Relaxed structures from a DFT study of As on Si's site next to Hf on Si's site in SiO2 (P3221)

They can include metastable forms, forms that only their symmetry keeps from distorting, and reference structures, such as a clean host or a free molecule. Many lattices were held, and may come from another functional. Learned potentials proposed many of the starting structures, and made any amorphous part.

A supercell with the defect (1 As, 1 Hf, 96 O and 46 Si atoms, net moment 1 μB), relaxed in HSE06:
144
Lattice="-12.2981 4.2602 0 -2.4596 -12.7805 0 7.3788 4.2602 10.8321" pbc="T T T"
Si -6.04 -10.542 0.006
Si -8.499 -6.293 0.033
Si -6.094 -1.968 0.003
As -13.455 -5.737 0.125
Si -8.506 2.154 0.105
O -11.816 -6.566 0.426
O -4.579 -10.275 0.625
O -7.035 -6.001 0.63
O -2.223 -5.979 0.555
O -4.625 -1.775 0.634
O -11.935 2.492 0.614
O -9.584 -1.74 0.677
O -7.015 2.351 0.67
O -4.615 -6.766 1.129
O -12.083 -2.465 1.119
O -2.136 -2.475 1.139
O -7.105 -2.476 1.154
O -9.501 1.587 1.249
O -4.539 1.687 1.18
O -9.389 -6.844 1.264
O -2.075 -10.832 1.358
Si -1.25 -6.47 1.747
Si -10.905 -6.679 1.775
Si -6.052 -6.504 1.81
Si -8.558 -2.249 1.811
Si -3.592 -2.231 1.79
Si -5.996 1.903 1.826
Si -10.964 1.964 1.81
Si -3.62 -10.676 1.852
O -1.76 -7.84 2.432
O -9.076 -3.638 2.432
O 0.728 -3.642 2.439
O -6.575 -7.872 2.481
O -4.11 -3.583 2.49
O -6.528 0.54 2.493
O -1.63 0.694 2.458
O -11.362 -7.97 2.605
O -11.019 -5.372 2.73
O -1.181 -5.353 2.91
O -3.495 -1.086 2.922
O 1.415 -1.143 2.938
O -3.672 -9.552 3.006
O -5.966 -5.365 2.95
O -8.478 -1.144 2.982
O -5.925 3.045 2.955
Si -10.074 -4.309 3.505
Si -7.508 -8.559 3.605
Si -2.661 -8.459 3.626
Si -0.199 -4.275 3.591
Si -5.062 -4.216 3.627
Si -7.539 -0.007 3.624
Si -2.561 0.034 3.599
Si -9.97 4.232 3.661
O -8.538 -7.491 4.222
O -11.011 -3.198 4.2
O 1.384 1.139 4.245
O -8.471 1.161 4.228
O -3.56 -7.326 4.319
O -6.025 -3.097 4.281
O -1.086 -3.125 4.276
O -3.513 1.13 4.29
O -1.693 -9.139 4.725
O -9.179 -5.002 4.652
O 0.746 -4.952 4.708
O -1.58 -0.591 4.715
O -4.139 -4.826 4.799
O -6.646 -0.598 4.824
O -4.125 3.625 4.789
O -9.129 3.607 4.883
Si -8.604 -6.335 5.339
Si 1.27 -6.329 5.355
Si -6.072 -1.966 5.436
Si -1.087 -1.963 5.392
Si -8.548 2.22 5.444
Si 1.29 2.271 5.392
Si -3.646 -6.201 5.471
Si -3.624 2.245 5.452
O -7.128 -6.08 5.928
O -9.546 -1.856 5.957
O 0.376 -1.768 6.029
O -4.59 -1.685 6
O -2.187 -5.98 6.112
O -7.088 2.459 6.072
O -2.187 2.488 6.131
O 2.738 2.527 6.053
O 0.28 -6.781 6.547
O -7.111 5.986 6.544
O -4.676 -6.68 6.615
O 2.777 -2.582 6.612
O -7.057 -2.429 6.635
O -2.095 -2.375 6.572
O -4.644 1.728 6.594
O 0.286 1.772 6.553
Si -6.188 -6.54 7.162
Si -1.156 -6.518 7.229
Si 1.329 -2.257 7.241
Si -8.559 -2.196 7.191
Si -3.574 -2.177 7.157
Si -6.095 1.975 7.246
Si 3.751 2.022 7.207
Si -1.142 1.999 7.256
O -4.078 -3.568 7.767
O -4.194 4.816 7.764
O -1.681 -7.898 7.869
O -9.007 -3.575 7.886
O 0.778 -3.618 7.899
O -6.631 0.619 7.943
O -1.617 0.618 7.935
O 3.22 0.667 7.891
O -6.292 -5.446 8.335
O 3.651 -5.244 8.259
O -3.554 -1.084 8.349
O 3.885 3.154 8.345
O -1.049 -5.419 8.401
O 1.372 -1.099 8.366
O -6.04 3.102 8.398
O -1.059 3.115 8.414
Si 2.361 -8.504 9.016
Si 4.495 -4.075 8.973
Si 2.252 0.073 9.033
Si -5.077 4.246 8.988
Si -0.144 4.276 9.044
Si -0.134 -4.273 9.053
Si -2.593 -0.007 9.056
Hf -5.259 -4.068 9.186
O 3.594 -2.805 9.424
O -6.383 -2.514 9.616
O 1.289 1.224 9.622
O 1.407 -7.389 9.672
O -1.081 -3.146 9.702
O -3.543 1.118 9.709
O -5.983 5.393 9.661
O -1.105 5.398 9.68
O -4.111 3.643 10.132
O 0.792 -4.9 10.217
O -1.723 -0.678 10.238
O 5.768 3.642 10.162
O 0.795 3.7 10.226
O 3.126 -0.457 10.288
O 5.054 -4.485 10.443
O -4.147 -4.951 10.471
Si 3.674 -1.895 10.772
Si -3.641 2.274 10.831
Si 6.267 2.256 10.815
